Simulation summary

rVV10 gives Zr2Pt2Se7Te (P3m1) a lowest optical phonon at the zone centre (negative if imaginary) of 19.89 cm⁻¹. PET-OMat-S (machine-learned potential) gives In4AlP5 (I-4) a lowest optical phonon at the zone centre (negative if imaginary) of 76.24 cm⁻¹, a mean lattice thermal conductivity at 300 K of 32.62 W/(m K), a lattice thermal conductivity across the c axis at 300 K of 33.24 W/(m K), a lattice thermal conductivity along the c axis at 300 K of 31.39 W/(m K) and a mean lattice thermal conductivity at 300 K with a single isotope of each element of 32.78 W/(m K). rVV10 predicts that Hf1 S1 Se7 Zr3 (#156) has a lowest optical phonon at the zone centre (negative if imaginary) of 16.11 cm⁻¹. GAM gives silver indium telluride (#121) a lowest optical phonon at the zone centre (negative if imaginary) of 29.85 cm⁻¹. MACE-MPA-0 (machine-learned potential) predicts that TiRuPtCu (Pmmm) has a lowest optical phonon at the zone centre (negative if imaginary) of 127.4 cm⁻¹. rigid-ion Morse (force field) gives rutile germania (#136) ([001], [110] shear strain component = +6.75%) a lowest optical phonon at the zone centre (negative if imaginary) of 190.9 cm⁻¹. GGA-PBEsol predicts that Au4 Sc1 Zn1 (#65) has a lowest optical phonon at the zone centre (negative if imaginary) of 11.22 cm⁻¹. GGA-PBEsol predicts that RbK3S2 (P-4m2) has a lowest optical phonon at the zone centre (negative if imaginary) of 64.84 cm⁻¹, a mean electronic relative permittivity of 3.197, a mean lattice thermal conductivity at 300 K of 1.771 W/(m K), a lattice thermal conductivity across the c axis at 300 K of 1.849 W/(m K), a lattice thermal conductivity along the c axis at 300 K of 1.616 W/(m K) and a mean lattice thermal conductivity at 300 K with a single isotope of each element of 1.776 W/(m K). rVV10 predicts that Cd1 Mg1 S1 Se1 (#25) has a lowest optical phonon at the zone centre (negative if imaginary) of 36.04 cm⁻¹. PET-OMat-S (machine-learned potential) predicts that C1 Mo1 N1 Ti1 (#10) has a lowest optical phonon at the zone centre (negative if imaginary) of -254.0 cm⁻¹. GGA-PBEsol predicts that Hf1 Nb3 S6 (#148) has a lowest optical phonon at the zone centre (negative if imaginary) of 74.57 cm⁻¹. GFN1-xTB (tight binding) gives C1 Si6 Sn1 (#6) a lowest optical phonon at the zone centre (negative if imaginary) of 33.99 cm⁻¹. r²SCAN gives Al1 Ga1 O2 S2 Zn1 (#5) ((001) plane strained biaxially by -1%) a lowest optical phonon at the zone centre (negative if imaginary) of 108.3 cm⁻¹. r2SCAN+D3(BJ) gives S3 Se2 Te1 Ti3 (#146) (uniaxial strain ε = +1.2% along [0001]) a lowest optical phonon at the zone centre (negative if imaginary) of 101.8 cm⁻¹. HISS predicts that Ba1 O6 S2 Sr1 (#148) has a lowest optical phonon at the zone centre (negative if imaginary) of 44.57 cm⁻¹. r²SCAN predicts that ZnSiN2 (R3m) (on the lattice of ZnGeN2) has a lowest optical phonon at the zone centre (negative if imaginary) of 177.5 cm⁻¹. r²SCAN predicts that Ca2 S3 Y1 (#164) (uniaxial strain ε = -3% along [0001]) has a lowest optical phonon at the zone centre (negative if imaginary) of 125.2 cm⁻¹. r²SCAN gives Au1 Ge2 Zr1 (#129) (with the lattice vectors of ZrCuGe2) a lowest optical phonon at the zone centre (negative if imaginary) of 28.56 cm⁻¹. r2SCAN+D3(BJ)-ATM gives KCuS (Cmcm) a lowest optical phonon at the zone centre (negative if imaginary) of 61.09 cm⁻¹, a mean electronic relative permittivity of 3.649 and a long-wavelength refractive index (mean over directions) of 1.910. MACE-MPA-0 (machine-learned potential) gives Co4 Hf1 Nb1 Si4 (#65) (uniaxial strain ε = +1.6% along [100]) a lowest optical phonon at the zone centre (negative if imaginary) of 73.07 cm⁻¹. GGA-PBEsol gives NiAs-type BaO (P63/mmc) (-1% biaxial strain in the (11-20) plane) a lowest optical phonon at the zone centre (negative if imaginary) of 83.30 cm⁻¹. r²SCAN predicts that As1 Bi1 P1 Sb1 Ti4 (#10) has a lowest optical phonon at the zone centre (negative if imaginary) of 67.24 cm⁻¹. r²SCAN gives Nb3 P4 V1 (#156) a lowest optical phonon at the zone centre (negative if imaginary) of 117.0 cm⁻¹. HSE06 predicts that Na2 Pt1 Se2 (#36) (uniaxial strain ε = +2.4% along [010]) has a lowest optical phonon at the zone centre (negative if imaginary) of 19.26 cm⁻¹. GGA-PBEsol predicts that plattnerite (lead dioxide) ((100) plane strained biaxially by +2.4%) has a lowest optical phonon at the zone centre (negative if imaginary) of 66.77 cm⁻¹. PET-OMAD-S (machine-learned potential) predicts that Pt3B2 (R-3c) has a lowest optical phonon at the zone centre (negative if imaginary) of 82.44 cm⁻¹. GGA-PBEsol gives Ga3 In1 N4 (#160) a lowest optical phonon at the zone centre (negative if imaginary) of 73.91 cm⁻¹. GGA-PBEsol gives Cd3 Mg2 Se3 Te2 (#160) (uniaxially strained by -3.6% along [0001], zero transverse strain) a lowest optical phonon at the zone centre (negative if imaginary) of 19.26 cm⁻¹. GGA-PBEsol gives AlB2-type titanium diboride ((10-10) plane strained biaxially by +1.2%) a lowest optical phonon at the zone centre (negative if imaginary) of 501.5 cm⁻¹. r²SCAN predicts that As1 Cu1 S1 (#164) has a lowest optical phonon at the zone centre (negative if imaginary) of 56.72 cm⁻¹. GGA-PBEsol gives Br6 Cs1 Li1 Rb1 Rh1 (#156) ((11-20) plane strained biaxially by +1.5%) a lowest optical phonon at the zone centre (negative if imaginary) of 32.91 cm⁻¹, a mean electronic relative permittivity of 3.712 and a long-wavelength refractive index (mean over directions) of 1.927. GGA-PBEsol predicts that Ti2IrNi3 (R-3m) has a lowest optical phonon at the zone centre (negative if imaginary) of -71.38 cm⁻¹.